Calculations on the reaction Ru(tmm)(CO)3 → Ru(tmm)(CO)2* + CO (Ru(tmm)(CO)3 = tricarbonyl(trimethylenemethane)ruthenium) at a full inhibitor layer of (dimethylamino)trimethylsilane (bound by SiMe3(NMe2) → SiC3H9* + C2H6N*; 0.7 per nm²) on dried amorphous SiO₂ with 1.4 × 10¹⁴ free OH/cm² and strained, exposed surface Si (supercell area 1.45 nm², p_gas = 10 Pa) with transition-state theory on HSE06-D3(BJ)//r2SCAN+rVV10 (remark: not checked against measurements; one patch of a glass that a learned potential made; the slab has a lower form; with estimated vibrations) yield a common logarithm of the net per-site reaction rate in s⁻¹ at 150 °C, competition from other reactions ignored of -11.7, a common logarithm of the net per-site reaction rate in s⁻¹ at 250 °C, competition from other reactions ignored of -9.7 and a common logarithm of the net per-site reaction rate in s⁻¹ at 350 °C, competition from other reactions ignored of -8.3. Calculations on the reaction [C4H9S]* + MoO2Br2 → Br* + [C4H9S]MoO2Br at a full inhibitor layer of butanethiol (bound by BuSH → C4H9S* + ½ H2; 6.1 per nm²) on bare W(110) (1.48 nm² cell, gas at 10 Pa) with transition-state theory on optB88-vdW//r2SCAN+rVV10 (remark: not checked against measurements; from a constrained structure, not a true saddle; the adsorbed precursor is ionized, so this holds only at about one per cell; the separated products may be too high; the top may be a constrained point on the way into the layer; with estimated vibrations) yield a common logarithm of the net per-site reaction rate in s⁻¹ at 250 °C, competition from other reactions ignored of -26.1, a common logarithm of the net per-site reaction rate in s⁻¹ at 400 °C, competition from other reactions ignored of -20.5 and a common logarithm of the net per-site reaction rate in s⁻¹ at 550 °C, competition from other reactions ignored of -16.9. Calculations on the reaction Ru(EtCp)* + H2 → RuH* + EtCpH on product state of O-H* + Ru(EtCp)(dmpd) → O-Ru(EtCp)* + Hdmpd on a-HfO₂ at 6.7 OH nm⁻² (1.19 nm² periodic slab model) with HSE06-D3(BJ)//r2SCAN+rVV10 (remark: not checked against measurements; one patch of a glass that a learned potential made; the reference surface relaxed to a lower form) yield a reaction energy from the separated reactants to the separated products of 3.17 eV and an energy of the separated products relative to the separated reactants, with surface annealing of 2.66 eV. With transition-state theory on r2SCAN+rVV10, we obtain for tris(acetylacetonato)ruthenium adsorbed on bare Ru(0001) (1.57 nm² cell) (remark: crowded by its periodic images; the adsorbed molecule has a nearly broken bond) an Arrhenius desorption activation energy of the intact molecule at 250 °C of 4.97 eV, a log10 of the pre-exponential for desorption of the adsorbed molecule without reaction, in s⁻¹, at 250 °C of 22.9, a log10 of the rate coefficient for molecular desorption in s⁻¹ at 150 °C of -36.3, a log10 of the rate coefficient for molecular desorption in s⁻¹ at 250 °C of -24.9, a log10 of the rate coefficient for molecular desorption in s⁻¹ at 350 °C of -17.3 and a log10 of the rate coefficient for molecular desorption in s⁻¹ at 450 °C of -11.8. With transition-state theory on r2SCAN+rVV10, we obtain for WCl5 adsorbed on TiN(111) + 1 ML O (next-layer N sites) + 1/3 ML H (on O) (0.93 nm² periodic slab model) (remark: not checked against measurements; crowded by its periodic images; includes a surface proton's move; the adsorbed molecule is an ion) an Arrhenius desorption activation energy of the intact molecule at 250 °C of 1.58 eV, a log10 of the pre-exponential for desorption of the adsorbed molecule without reaction, in s⁻¹, at 250 °C of 18.6, a log10 of the rate coefficient for molecular desorption in s⁻¹ at 150 °C of -0.2, a log10 of the rate coefficient for molecular desorption in s⁻¹ at 250 °C of 3.4, a log10 of the rate coefficient for molecular desorption in s⁻¹ at 350 °C of 5.8 and a log10 of the rate coefficient for molecular desorption in s⁻¹ at 450 °C of 7.5. Calculations on triisobutylaluminium adsorbed on a full inhibitor layer of butanethiol (bound by BuSH → C4H9S* + ½ H2; 5.9 per nm²), less one molecule per cell, on clean Mo(110) (supercell area 1.54 nm², p_gas = 10 Pa) with transition-state theory on optB88-vdW//r2SCAN+rVV10 (remark: not checked against measurements; with estimated vibrations) yield a log10 θ_mol,eq (fractional, non-reactive) at 250 °C of -6.8. With optB88-vdW//r2SCAN+rVV10, we obtain for (2,4-dimethylpentadienyl)(ethylcyclopentadienyl)ruthenium adsorbed on a full inhibitor layer of 3-hexyne (bound by hexyne → C6H9* + ½ H2; 2.7 per nm²) on clean Cu(111) (1.48 nm² periodic slab model) (remark: not checked against measurements) an E_ads of the molecule (negative = bound) of -0.83 eV. With transition-state theory on r2SCAN+rVV10, we obtain for H2 adsorbed on amorphous Si3N4 with 4.3 NH2 and 4.3 NH per nm², carrying the product of N-H* + Ru(EtCp)(NC4H4) → N-Ru(EtCp)* + pyrrole (1.16 nm² cell, gas at 10 Pa) (remark: not checked against measurements; one patch of a glass that a learned potential made; the precursor's own reaction is doubtful; the slab has a lower form) a log10 θ_mol,eq (fractional, non-reactive) at 250 °C of -7.7. With transition-state theory on rev-vdW-DF2//r2SCAN+rVV10, we obtain for the reaction O-H* + Ru(C6H6)(chd) → O-Ru(C6H6)(chd·H)* (Ru(C6H6)(chd) = (benzene)(1,3-cyclohexadiene)ruthenium) on hydroxylated monoclinic ZrO₂(-111) with 4.5 bridging OH nm⁻² (supercell area 1.33 nm², p_gas = 10 Pa) (remark: this method missed its lab check on sticking probabilities; a lower path may exist; the saddle may be that of another motion; with estimated vibrations) an activation energy for reaction out of the adsorbed state from the Arrhenius equation at 250 °C of 1.14 eV, a log10(k/s⁻¹) from the adsorbed state at 250 °C of 1.1, a log10 of the backward rate constant (s⁻¹) at 250 °C of 10.9 and a base-10 logarithm of the per-site forward rate in s⁻¹ at 250 °C, assuming no reverse reaction of -6.5. With transition-state theory on ωB97M-V//r2SCAN+rVV10, we obtain for the reaction O-H* + HfCl4 → O-HfCl3* + HCl at a full inhibitor layer of butanethiol (bound by BuSH + OH* → C4H9S* + H2O; 5.5 per nm²), less one molecule per cell, on hydroxylated w-ZnO(0001) with 5.6 bridging OH nm⁻² (supercell area 1.44 nm², p_gas = 10 Pa) (remark: not checked against measurements; from a constrained structure, not a true saddle; the polar slab has an unscreened field; the top may be a constrained point on the way into the layer; with estimated vibrations) a log10(k/s⁻¹) from the adsorbed state at 250 °C of 5.7 and a log10 of the reactive sticking coefficient at 250 °C of -2.5.